First-principles data

formula, space group, system, method, result
tetragonal AgCu₂Al₂, P4/mbm, "(100) face, 10.7 Å film", r2SCAN, average nearest-neighbor distance 2.542 angstrom; slab thickness d between the centres of the outermost atoms 9.354 angstrom; min. internuclear distance 2.475 angstrom
RhCu₅, -, "thin (010)-oriented layer, about 7 Å thick, with Ni for the outermost Cu", PBEsol, average nearest-neighbor distance 2.444 angstrom; out-of-plane distance between the outermost atoms 5.430 angstrom; shortest interatomic distance between a substituted site and the remainder of the film 2.424 angstrom
monoclinic La₂NiAgZn, P2₁/m, "(010) face, 4.5 Å film", r2SCAN, average nearest-neighbor distance 2.527 angstrom; slab thickness d between the centres of the outermost atoms 2.403 angstrom; min. internuclear distance 2.339 angstrom
monoclinic Mg₂GaAl₂, P2/m, "(001) face, 20.7 Å film", PBEsol, average nearest-neighbor distance 2.796 angstrom; slab thickness d between the centres of the outermost atoms 19.23 angstrom; min. internuclear distance 2.677 angstrom
Sc₂PtPdGa₄, -, "thin (010)-oriented layer, about 8 Å thick (on the ordered crystal's own axes), with In for the outermost Ga", PBEsol, average nearest-neighbor distance 2.597 angstrom; out-of-plane distance between the outermost atoms 7.633 angstrom; shortest interatomic distance between a substituted site and the remainder of the film 2.638 angstrom
rhombohedral Y₂Pd₄Sn, R3̄m, "(101̄1) face, 11.6 Å film", r2SCAN, average nearest-neighbor distance 2.727 angstrom; slab thickness d between the centres of the outermost atoms 9.582 angstrom; min. internuclear distance 2.667 angstrom
NbW2MoS8, Pm, "sheet, 2 layers", r2SCAN+D3(BJ), average nearest-neighbor distance 2.407 angstrom; out-of-plane distance between the outermost atoms 9.201 angstrom; average spacing between adjacent layers 6.060 angstrom
hexagonal Cd₂ZnS₃, P6₃mc, "(101̄0) face, 10.4 Å film", HSE06, average nearest-neighbor distance 2.407 angstrom; slab thickness d between the centres of the outermost atoms 8.981 angstrom; min. internuclear distance 2.221 angstrom